La5Zn2Sb (I4/mcm); DFT (r2SCAN); net magnetization: 0.08 μB per atom
Y3AlTiS7 (#173); DFT (r2SCAN); net magnetization: 0.00 μB per atom
Sr11Ir4O24 (#88); DFT (r2SCAN); net magnetization: 0.11 μB per atom
CrMn5Co2 (#139); DFT (r2SCAN); net magnetization: 1.15 μB per atom
YFe4Zn8 (I4/mmm); DFT (r2SCAN); net magnetization: 0.00 μB per atom
BaEu2(PO4)2 (R-3m); DFT (r2SCAN); net magnetization: 1.08 μB per atom
KNa2Ni2O4 (P21/c); r²SCAN+U; net magnetization: 0.11 μB per atom
Cs2PuSe3 (#15); r²SCAN+rVV10; net magnetization: 0.67 μB per atom
Cs2PaBr5F (#107); r²SCAN+rVV10; net magnetization: 0.11 μB per atom
C7H13FeNO9 (#2); r²SCAN+U+rVV10; net magnetization: 0.00 μB per atom
Gd2OsIrP2O2 (#115); DFT (r2SCAN); net magnetization: 0.00 μB per atom
BaV2As2 (#139); DFT (r2SCAN); net magnetization: 0.00 μB per atom
Co5Ga (C2/m); DFT (r2SCAN); net magnetization: 1.42 μB per atom
RaW(PO4)2 (#12); r²SCAN+U; net magnetization: 0.00 μB per atom
Cs2ReF7 (#15); DFT (r2SCAN); net magnetization: 0.20 μB per atom
MgFeSiO4 (Pnma); r²SCAN+U; net magnetization: 0.00 μB per atom